DFT results

We ran r²SCAN+rVV10 on monoclinic Mg4Ru3OsB16 in Pm, #6 and found that its cell volume per atom is 9.3 Å³/atom.

We ran DFT (r2SCAN) on Sc8O7N in R-3m and found that its net spin moment is 0.00 μB/atom.

We ran a learned potential, on a structure that the potential relaxed and DFT didn't on tetragonal Ti8NbGa2SbH3 in P4/mmm, #123 and found that its volume of the MLFF-optimized structure without DFT optimization is 13.60 Å³/atom, its ΔE_f with both energy and relaxation from an ML potential instead of DFT is -0.397 eV/atom and its ΔE_MLIP vs. competing phases (MLIP-relaxed, not DFT-relaxed) is 42 meV/atom.

When V2CrMnSi in Cm is calculated with DFT (r2SCAN), the formation enthalpy is -0.31 eV/atom.